{"formula": "β-silicon nitride", "case": "substitutional Se impurity at the N site (Se_N), N site with 3 Si ligands, mean bond length 1.74 Å, net spin moment 0 μB when the charge is +1 and 1 μB when it is 0, metastable geometry at charge 0", "xc": "DD-r²SCAN", "remark": "one charge is never the lowest (negative U)", "transition level above valence band (+1/0) [eV]": 5.11, "transition level below conduction band (+1/0) [eV]": 1.84}
{"formula": "W interstitial inside the layer of free-standing monolayer 2H-WTe2", "xc": "r²SCAN+rVV10+SOC", "remark": "such values missed their lab check", "transition level above valence band (+1/0) [eV]": -0.07, "transition level below conduction band (+1/0) [eV]": 0.93, "transition level relative to the vacuum level (+1/0) [eV]": -4.66, "transition level above valence band (0/-1) [eV]": 0.94, "transition level below conduction band (0/-1) [eV]": -0.09, "transition level relative to the vacuum level (0/-1) [eV]": -3.65}
{"formula": "substrate-free 1L-GaS with one adsorbed Bi atom", "xc": "r²SCAN+rVV10", "remark": "such values missed their lab check", "transition level above valence band (0/-1) [eV]": 2.98, "transition level below conduction band (0/-1) [eV]": -0.18, "transition level relative to the vacuum level (0/-1) [eV]": -3.51}
{"formula": "N on O's site in amorphous In-Ga-Zn oxide (In:Ga:Zn = 5:1:6)", "case": "at an O site originally bonded to Zn at 1.91 Å, Zn at 1.93 Å, Zn at 1.94 Å, Zn at 1.98 Å", "xc": "r2SCAN", "remark": "a learned potential made the glass; not checked against measurements, and a related check on crystals missed; one site in one model", "transition level above valence band (+1/-1) [eV]": 0.34}
{"formula": "an adatom of Na on free-standing monolayer InSe", "xc": "r²SCAN+rVV10", "remark": "depends on the cell's size; such values missed their lab check", "transition level above valence band (0/-1) [eV]": 2.54, "transition level below conduction band (0/-1) [eV]": -0.47, "transition level relative to the vacuum level (0/-1) [eV]": -3.72}
{"formula": "GeSi3", "sg": "P-4m2, #115", "case": "substitutional La impurity at the Ge site (La_Ge), chemically ordered alloy", "xc": "HSE06", "remark": "less sure for a partly filled d or f shell; this method missed its lab check", "transition level above valence band (+1/-1) [eV]": 0.43, "transition level below conduction band (+1/-1) [eV]": 0.50}
{"formula": "Ag_Sn in free-standing monolayer SnO", "xc": "r²SCAN+rVV10", "remark": "the carrier is lower when delocalised; an unsure charge correction; such values missed their lab check", "transition level above valence band (+2/+1) [eV]": -0.95, "transition level below conduction band (+2/+1) [eV]": 4.37, "transition level relative to the vacuum level (+2/+1) [eV]": -6.81}
{"formula": "bixbyite scandium oxide", "case": "substitutional F impurity at the O site (F_O), minimum-energy configuration at every charge state", "xc": "r2SCAN", "remark": "one charge would lose its carrier to a band; not checked against measurements", "transition level above valence band (0/-1) [eV]": 4.54, "pressure coefficient of the transition level's height above the valence band (0/-1) [meV/GPa]": 20, "pressure coefficient of the transition level's depth below the conduction band (0/-1) [meV/GPa]": -12}
{"formula": "ZrO2 (zirconia)", "sg": "Pca2_1, #29", "case": "substitutional C impurity at the Zr site (C_Zr)", "xc": "r²SCAN with HSE06 band edges", "remark": "the carriers may be the host's own; a charge may not be stable; the host's gap may be too narrow; the carriers probably lie mostly on the host's atoms", "transition level above valence band (+4/+3) [eV]": 0.65, "transition level below conduction band (+4/+3) [eV]": 4.85}
{"formula": "La_i in amorphous AlN", "case": "average of the lowest-energy sites of the cells", "xc": "r²SCAN+rVV10 on r²SCAN geometries", "remark": "not checked against measurements; a learned potential made the glass", "transition level above valence band (+3/+1) [eV]": 1.13}
{"formula": "Hf-site W in free-standing 1T-HfSe2 single layer", "xc": "rev-vdW-DF2", "remark": "such values missed their lab check", "transition level above valence band (+2/+1) [eV]": -0.37, "transition level below conduction band (+2/+1) [eV]": 0.94, "transition level relative to the vacuum level (+2/+1) [eV]": -6.06, "transition level above valence band (+1/0) [eV]": 0.01, "transition level below conduction band (+1/0) [eV]": 0.56, "transition level relative to the vacuum level (+1/0) [eV]": -5.68}
{"formula": "YAG (YAG)", "case": "substitutional N impurity at the O site (N_O)", "xc": "r²SCAN with HSE06 band edges", "remark": "an unsure finite-size correction; the host's gap may be too narrow; this method missed its lab check", "transition level above valence band (+4/+1) [eV]": 1.44, "transition level below conduction band (+4/+1) [eV]": 4.81}
{"formula": "diamond (carbon)", "case": "F on a lattice site (F_C), N↑ − N↓ equivalent to 2 μB at q = -1 and 1 μB at q = -2", "xc": "r2SCAN", "remark": "one charge would lose its carrier to a band; this method missed its lab check", "transition level above valence band (-1/-2) [eV]": 4.57, "transition level below conduction band (-1/-2) [eV]": -0.21}
{"formula": "Dy2O3 (dysprosium oxide)", "sg": "Ia-3, #206", "case": "As interstitial (As_i)", "xc": "G0W0 from r²SCAN + r²SCAN relaxation energies", "remark": "a lower state may be missing; an unsure finite-size correction; the host's gap may be too narrow; not converged with the cell's size; not checked against measurements; 4f levels left out", "transition level above valence band (+5/+3) [eV]": 0.76, "transition level above valence band (+3/+1) [eV]": 2.97}
{"formula": "β-gallium oxide", "case": "substitutional Pt impurity at the Ga site (Pt_Ga), minimum-energy configuration at every charge state", "xc": "r2SCAN", "remark": "not checked against measurements", "transition level above valence band (+1/0) [eV]": 2.73, "pressure coefficient of the transition level's height above the valence band (+1/0) [meV/GPa]": 21, "pressure coefficient of the transition level's depth below the conduction band (+1/0) [meV/GPa]": 24}
{"formula": "wurtzite GaN", "sg": "P63mc", "case": "Be on Ga's site, in its lowest form at each charge", "xc": "HSE06", "remark": "not checked against measurements", "transition level above valence band (0/-1) [eV]": 0.41, "pressure coefficient of the transition level's height above the valence band (0/-1) [meV/GPa]": -23, "pressure coefficient of the transition level's depth below the conduction band (0/-1) [meV/GPa]": 61, "observed": "GaN (wurtzite, P63mc): defect level above the valence band 200 meV (for Be, acceptor, approximate, photoluminescence)"}